First-principles data

Crystal, Method, Remark, Decadic logarithm of k∞ in s⁻¹ at a temperature of 200 °C, Decadic logarithm of k∞ in s⁻¹ at a temperature of 300 °C, Decadic logarithm of k∞ in s⁻¹ at a temperature of 400 °C
gas-phase reaction GeCl3(NHEt) → GeCl3(NH2) + C2H4, transition-state theory on ωB97M-V//PBE0-D3(BJ), not checked against measurements, -19.9, -14.0, -9.8
gas-phase reaction PH2(OtBu) → PH + tBuOH, transition-state theory on ωB97M(2)//PBE0-D3(BJ), not checked against measurements; the products need a change of spin, -15.2, -10.1, -6.5
gas-phase reaction B(vinyl)Cl2 → BHCl2 + C2H2, transition-state theory on ωB97M-V//PBE0-D3(BJ), not checked against measurements, -14.3, -9.5, -6.0
the gas-phase reaction BH2(OtBu) → BH + tBuOH, transition-state theory on ωB97M(2)//PBE0-D3(BJ), not checked against measurements; the saddle lies below the separated products, -37.2, -27.6, -21.2
gas-phase reaction BiH2(iPr) → BiH + C3H8, transition-state theory on ωB97M(2)//PBE0-D3(BJ), not checked against measurements; the products need a change of spin, -2.8, 0.0, 2.0
gas-phase reaction SeH(OMe) → Se + MeOH, transition-state theory on ωB97M(2)//PBE0-D3(BJ), not checked against measurements; the products need a change of spin, -5.7, -2.4, -0.1
gas-phase reaction GaMe2(NiPr2) → GaMe2(NHiPr) + propene, transition-state theory on CCSD(T)//PBE0-D3(BJ), not checked against measurements, -17.5, -12.1, -8.3
gas-phase reaction Hf(NEt2)(OMe)3 → HfH(OMe)3 + EtN=CHMe, transition-state theory on r2SCAN-D4//PBE0-D3(BJ), not checked against measurements; the saddle lies below the separated products, -4.5, -1.5, 0.7
gas-phase reaction RuHF4 → RuF3 + HF, transition-state theory on PBE0-D3(BJ), not checked against measurements; a lower saddle may have been missed, 6.5, 7.8, 8.7
gas-phase reaction W(NEt2)5 → WH(NEt2)4 + EtN=CHMe, transition-state theory on ωB97M(2)//PBE0-D3(BJ), not checked against measurements, -4.0, -1.0, 1.2
the gas-phase reaction HfCl3(NHiPr) → HfHCl3 + HN=CMe2, transition-state theory on CCSD(T)//PBE0-D3(BJ), not checked against measurements; the saddle lies below the separated products, -5.0, -1.6, 0.6
gas-phase reaction TaHI4 → TaI3 + HI, transition-state theory on PBE0-D3(BJ)//ωB97M-V, not checked against measurements; the saddle lies below the separated products; the products need a change of spin, -10.7, -6.4, -3.4
gas-phase reaction Pb(NEtMe)4 → Pb(NHMe)(NEtMe)3 + C2H4, transition-state theory on ωB97M(2)//PBE0-D3(BJ), not checked against measurements, -14.5, -9.6, -6.2
gas-phase reaction InH2Me → InH + CH4, transition-state theory on r2SCAN-D4//PBE0-D3(BJ), not checked against measurements, -10.2, -6.0, -3.1
the gas-phase reaction GaMe2(NMe2) → GaHMe2 + MeN=CH2, transition-state theory on CCSD(T)//PBE0-D3(BJ), not checked against measurements, -5.3, -2.0, 0.3
gas-phase reaction AlH2(vinyl) → AlH + C2H4, transition-state theory on PBE0-D3(BJ)//ωB97M-V, not checked against measurements, -15.7, -10.7, -7.1
gas-phase reaction SnH3(OEt) → SnH2 + EtOH, transition-state theory on r2SCAN-D4//PBE0-D3(BJ), not checked against measurements, -6.0, -2.6, -0.2
gas-phase reaction NiHI → Ni + HI, transition-state theory on ωB97M-V//PBE0-D3(BJ), not checked against measurements; the saddle lies below the separated products; spin-orbit coupling is treated only roughly; a ground state's spin is unsure, -6.0, -2.7, -0.4
the gas-phase reaction ZnH(SH) → Zn + H2S, transition-state theory on CCSD(T)//PBE0-D3(BJ), not checked against measurements, -16.0, -10.8, -7.1
gas-phase reaction As(OEt)3 → AsH(OEt)2 + MeCHO, transition-state theory on r2SCAN-D4//PBE0-D3(BJ), not checked against measurements, -8.2, -4.5, -1.9
the gas-phase reaction AsH2Ph → AsH + C6H6, transition-state theory on ωB97M-V//PBE0-D3(BJ), not checked against measurements; the program warned about an electronic state; the products need a change of spin, -7.3, -3.7, -1.1
the gas-phase reaction Pb(OMe)4 → PbH(OMe)3 + HCHO, transition-state theory on ωB97M-V//PBE0-D3(BJ), not checked against measurements, -8.3, -4.5, -1.8
gas-phase reaction Zn(iBu)Cl → ZnHCl + Me2C=CH2, transition-state theory on CCSD(T)//PBE0-D3(BJ), not checked against measurements, -8.9, -5.0, -2.3
the gas-phase reaction Sn(iPr)Cl3 → SnHCl3 + propene, transition-state theory on PBE0-D3(BJ), not checked against measurements, -21.2, -15.1, -10.9